First-principles data

compound & symmetry & method & result \\
\hline
Y$_{17}$Mg$_{11}$Pt$_8$ & #47 & DFT-r2SCAN & states at the Fermi level 0.73 per eV per atom \\
Li3Ca2US6 & No. 12 & DFT-r2SCAN & electron mass (along a) 4.3 m_e; electron mass (along b) 5.2 m_e \\
AlZrBr7 & Pc & r2SCAN+rVV10 & field gradient Vzz (Al) -1.74 ×10²¹ V/m²; field gradient's asymmetry (Al) 0.52; quadrupole coupling size (Al) 6.18 MHz; highest NQR line (Al) 1.77 MHz; field gradient Vzz (Zr) 5.00 ×10²¹ V/m²; field gradient's asymmetry (Zr) 0.53 \\
PmGaTeO$_6$ & #163 & DFT-r2SCAN & formation energy -2.22 eV/atom \\
Ag$_2$AuIn & #139 & DFT-r2SCAN & bulk modulus 102 GPa \\
La$_2$CoGe & #11 & DFT-r2SCAN & plasma frequency 2.14 eV; rms Fermi velocity 2.51 ×10⁵ m/s; resistivity times mean free path 28.7 ×10⁻¹⁶ Ω m²; lowest plasma frequency 1.41 eV; highest plasma frequency 2.74 eV; resistivity times mean free path along best axis 17.7 ×10⁻¹⁶ Ω m² \\
Nb$_5$Cr$_4$Mn & #123 & DFT-r2SCAN & colour CIELAB (L*) 81; colour CIELAB (a*) -1; colour CIELAB (b*) -1; colour CIELAB (C*) 2 \\
V$_6$ZnAl$_5$ & #71 & DFT-r2SCAN & nearest neighbours (Zn–Al) 2.64 Å; nearest neighbours (V–Al) 2.65 Å \\